Simulation summary

Compound; Space group; Functional; Result
Pd₃B; Pnma; r2SCAN; "plasma energy 4.5 eV; root mean square Fermi speed 0.53 ×10⁶ m/s; coupling weighted logarithmic mean phonon energy 17 meV; coupling weighted root mean square phonon energy 27 meV; lambda times mean square phonon energy 200 meV²; phonon energy below which half of lambda lies 15 meV"
Sc₂SiS; Cmcm; r2SCAN; "plasma energy 3.0 eV; root mean square Fermi speed 0.38 ×10⁶ m/s; coupling weighted logarithmic mean phonon energy 24 meV; coupling weighted root mean square phonon energy 27 meV; lambda times mean square phonon energy 220 meV²; phonon energy below which half of lambda lies 23 meV"
Co2Ni; Cmcm; PBEsol; "plasma energy (carriers by spin, majority) 4.9 eV; states at Fermi level (carriers by spin, majority) 0.16 per eV per atom; electron phonon coupling lambda (carriers by spin, majority) 0.063; transport electron phonon coupling (carriers by spin, majority) 0.061; plasma energy (carriers by spin, minority) 2.5 eV; states at Fermi level (carriers by spin, minority) 0.72 per eV per atom"
ZrNi₄Zn; F4̄3m; r2SCAN; "plasma energy 2.9 eV; root mean square Fermi speed 0.27 ×10⁶ m/s; states of both spins at Fermi level 0.55 per eV per atom; electron phonon coupling lambda 0.24; transport electron phonon coupling 0.26; phonon energy below which half of the transport coupling lies 14 meV"
LuNi4Cd; F-43m; r2SCAN; "plasma energy 3.8 eV; root mean square Fermi speed 0.34 ×10⁶ m/s; states of both spins at Fermi level 0.65 per eV per atom; electron phonon coupling lambda 0.14; transport electron phonon coupling 0.15; phonon energy below which half of the transport coupling lies 19 meV"
SrAg₂Ge₂; I4/mmm; r2SCAN; "plasma energy 5.3 eV; root mean square Fermi speed 0.89 ×10⁶ m/s; coupling weighted logarithmic mean phonon energy 12 meV; coupling weighted root mean square phonon energy 15 meV; lambda times mean square phonon energy 79 meV²; phonon energy below which half of lambda lies 13 meV"
Ti₃VC₄; Cmmm; r2SCAN; "plasma energy 4.7 eV; root mean square Fermi speed 0.53 ×10⁶ m/s; coupling weighted logarithmic mean phonon energy 37 meV; coupling weighted root mean square phonon energy 49 meV; lambda times mean square phonon energy 1200 meV²; phonon energy below which half of lambda lies 34 meV"
YMgZn; P6̄2m; r2SCAN; "plasma energy 3.5 eV; root mean square Fermi speed 0.38 ×10⁶ m/s; states of both spins at Fermi level 0.74 per eV per atom; electron phonon coupling lambda 0.46; transport electron phonon coupling 0.50; phonon energy below which half of the transport coupling lies 13 meV"
Fe₅Si; P3̄m1; PBEsol; "plasma energy (carriers by spin, majority) 2.4 eV; states at Fermi level (carriers by spin, majority) 0.26 per eV per atom; electron phonon coupling lambda (carriers by spin, majority) 0.15; transport electron phonon coupling (carriers by spin, majority) 0.16; plasma energy (carriers by spin, minority) 2.2 eV; states at Fermi level (carriers by spin, minority) 0.47 per eV per atom"
α-Th; -; PBEsol + SOC; "plasma energy 6.7 eV; root mean square Fermi speed 0.64 ×10⁶ m/s; states of both spins at Fermi level 1.23 per eV per atom; electron phonon coupling lambda 0.48; transport electron phonon coupling 0.43; phonon energy below which half of the transport coupling lies 9.4 meV"
Sc₄Bi₃Se; Cmmm; r2SCAN; "plasma energy 3.2 eV; root mean square Fermi speed 0.54 ×10⁶ m/s; coupling weighted logarithmic mean phonon energy 16 meV; coupling weighted root mean square phonon energy 18 meV; lambda times mean square phonon energy 81 meV²; phonon energy below which half of lambda lies 18 meV"
Ca₃Zn₃Al; Cmcm; r2SCAN; "plasma energy (a) 4.4 eV; plasma energy (b) 2.3 eV; plasma energy (c) 3.5 eV"
Y3PdPt2In3; P-62m; r2SCAN; "plasma energy 4.0 eV; root mean square Fermi speed 0.40 ×10⁶ m/s; states of both spins at Fermi level 0.85 per eV per atom; electron phonon coupling lambda 0.66; transport electron phonon coupling 0.63; phonon energy below which half of the transport coupling lies 13 meV"
Hf₅Te₄; I4/m; PBEsol; "plasma energy (a) 2.5 eV; plasma energy (c) 3.1 eV"
Rh₂Si; Pnma; r2SCAN; "plasma energy 3.1 eV; root mean square Fermi speed 0.25 ×10⁶ m/s; coupling weighted logarithmic mean phonon energy 18 meV; coupling weighted root mean square phonon energy 21 meV; lambda times mean square phonon energy 220 meV²; phonon energy below which half of lambda lies 18 meV"
L12 Pt3Zn; Pm-3m; r2SCAN; "plasma energy 6.6 eV; root mean square Fermi speed 0.51 ×10⁶ m/s; coupling weighted logarithmic mean phonon energy 11 meV; coupling weighted root mean square phonon energy 13 meV; lambda times mean square phonon energy 91 meV²; phonon energy below which half of lambda lies 12 meV"
Pt₂Te₃; R3̄m; PBEsol + SOC; "plasma energy (a) 4.0 eV; plasma energy (c) 2.3 eV"
Sc₂AsS; R3̄m; r2SCAN; "plasma energy 4.9 eV; root mean square Fermi speed 0.69 ×10⁶ m/s; states of both spins at Fermi level 0.37 per eV per atom; electron phonon coupling lambda 0.32; transport electron phonon coupling 0.41; phonon energy below which half of the transport coupling lies 24 meV"
YAgSn; P6₃mc; PBEsol + SOC; "plasma energy 2.0 eV; root mean square Fermi speed 0.50 ×10⁶ m/s; states of both spins at Fermi level 0.15 per eV per atom; electron phonon coupling lambda 0.09; transport electron phonon coupling 0.10; phonon energy below which half of the transport coupling lies 13 meV"
Mg₂Tl; P6̄2m; r2SCAN; "plasma energy 5.2 eV; root mean square Fermi speed 0.84 ×10⁶ m/s; states of both spins at Fermi level 0.34 per eV per atom; electron phonon coupling lambda 0.53; transport electron phonon coupling 0.53; phonon energy below which half of the transport coupling lies 6.7 meV"
Sr₃Rh₈B₆; Fmmm; r2SCAN; "plasma energy (a) 3.4 eV; plasma energy (b) 3.3 eV; plasma energy (c) 3.2 eV"
BaIn4; I4/mmm; r2SCAN; "plasma energy 3.9 eV; root mean square Fermi speed 0.93 ×10⁶ m/s; coupling weighted logarithmic mean phonon energy 6.6 meV; coupling weighted root mean square phonon energy 9.3 meV; lambda times mean square phonon energy 27 meV²; phonon energy below which half of lambda lies 6.3 meV"
LiCaPb; P6̄m2; PBEsol + SOC; "plasma energy 2.1 eV; root mean square Fermi speed 0.37 ×10⁶ m/s; coupling weighted logarithmic mean phonon energy 11 meV; coupling weighted root mean square phonon energy 17 meV; lambda times mean square phonon energy 83 meV²; phonon energy below which half of lambda lies 8.7 meV"
Ba₃Al₅; P6₃/mmc; r2SCAN; "plasma energy 2.5 eV; root mean square Fermi speed 0.36 ×10⁶ m/s; coupling weighted logarithmic mean phonon energy 9.7 meV; coupling weighted root mean square phonon energy 14 meV; lambda times mean square phonon energy 200 meV²; phonon energy below which half of lambda lies 8.8 meV"
SmZn₅; P6/mmm; r2SCAN; "plasma energy (a) 4.5 eV; plasma energy (c) 5.4 eV"
La₆Sn₃O₂; I4/mmm; PBEsol + SOC; "plasma energy 2.1 eV; root mean square Fermi speed 0.31 ×10⁶ m/s; states of both spins at Fermi level 0.49 per eV per atom; electron phonon coupling lambda 0.30; transport electron phonon coupling 0.29; phonon energy below which half of the transport coupling lies 12 meV"
gamma-Nb₄N₃; I4/mmm; r2SCAN; "plasma energy 5.5 eV; root mean square Fermi speed 0.62 ×10⁶ m/s; coupling weighted logarithmic mean phonon energy 21 meV; coupling weighted root mean square phonon energy 30 meV; lambda times mean square phonon energy 780 meV²; phonon energy below which half of lambda lies 18 meV"
YMgAl; P6̄2m; r2SCAN; "plasma energy 1.8 eV; root mean square Fermi speed 0.44 ×10⁶ m/s; coupling weighted logarithmic mean phonon energy 18 meV; coupling weighted root mean square phonon energy 22 meV; lambda times mean square phonon energy 49 meV²; phonon energy below which half of lambda lies 17 meV"
Co2Al2Si; P-3m1; r2SCAN; "plasma energy 5.0 eV; root mean square Fermi speed 0.46 ×10⁶ m/s; states of both spins at Fermi level 0.58 per eV per atom; electron phonon coupling lambda 0.24; transport electron phonon coupling 0.28; phonon energy below which half of the transport coupling lies 27 meV"
MAX-phase V₂GeC; -; r2SCAN; "plasma energy 4.2 eV; root mean square Fermi speed 0.34 ×10⁶ m/s; coupling weighted logarithmic mean phonon energy 32 meV; coupling weighted root mean square phonon energy 44 meV; lambda times mean square phonon energy 940 meV²; phonon energy below which half of lambda lies 32 meV"
Ca₂IrAl₃; P6₃/mmc; r2SCAN; "plasma energy 3.3 eV; root mean square Fermi speed 0.42 ×10⁶ m/s; states of both spins at Fermi level 0.48 per eV per atom; electron phonon coupling lambda 0.41; transport electron phonon coupling 0.43; phonon energy below which half of the transport coupling lies 22 meV"
CaZnSi; P6₃/mmc; r2SCAN; "plasma energy 1.5 eV; root mean square Fermi speed 0.34 ×10⁶ m/s; states of both spins at Fermi level 0.15 per eV per atom; electron phonon coupling lambda 0.14; transport electron phonon coupling 0.20; phonon energy below which half of the transport coupling lies 20 meV"